DFT results

Calculations on layered hexagonal phase of AlN containing indium at 16.7% and yttrium at 16.7% of the cation sites, constrained to stay flat (zero stress, one Al$_{32}$In$_{8}$Y$_{8}$N$_{48}$ special quasirandom structure (SQS)) with r²SCAN+rVV10 yield an average Bader charge of Al of 2.50 e, an average Bader charge of In of 1.58 e, an average Bader charge of Y of 1.97 e and an average Bader charge of N of -2.26 e.

Calculations on layered hexagonal (held flat) AlN with Li on 12.5% of the cation sites and Hf on 25% of the cation sites (stress-free, one quasi-random Al30Hf12Li6N48 cell) with r²SCAN+rVV10 yield an average Bader charge of Al of 2.51 e, an average Bader charge of Li of 0.88 e, an average Bader charge of Hf of 2.34 e and an average Bader charge of N of -2.27 e.

Calculations on ZrO$_{2}$:Al (12.5 cat%) in the monoclinic P21/c phase with compensating V_O on 3.12% of sites (epitaxial constraint: polar phase (001), biaxial strain -2%, orientation of lowest energy for this phase, 1 SQS, Zr$_{28}$Al$_{4}$O$_{62}$) with r²SCAN+rVV10 yield an average Bader charge of Al of 2.60 e, an average Bader charge of Zr of 2.67 e and an average Bader charge of O of -1.37 e.